## SnGa2Se3 (P3m1)
r2SCAN+rVV10 results
shear modulus: 15 GPa
Young's modulus: 38 GPa

## Hf4NH5 (R3m)
r2SCAN meta-GGA results
K0: 174 GPa

## TiSeS (R3m), (02-21) surface
r2SCAN+rVV10 results
surface energy per unit area: 0.7 J/m²

## SnMgP2 (P-4m2)
r2SCAN meta-GGA results
electronic contribution to the dielectric constant from r2SCAN: 8.44

## MoGa2O6 (P42/mnm)
perturbation theory (r2SCAN) results
ε_inf specified in the AMSET settings: 6.0

## GeICl (Pnma)
rev-vdW-DF2 results
volume: 30 Å³ per atom

## Sb4O2TeSeS2 (Cm)
HSE06+D3 results
magnetization M: 0.0 Bohr magnetons per atom

## Pt2Si (P63/mmc)
r2SCAN meta-GGA results
formation enthalpy: -0.4 eV/atom
lab value: Pt2Si (I4/mmm): formation enthalpy -213 kJ/mol (298 K)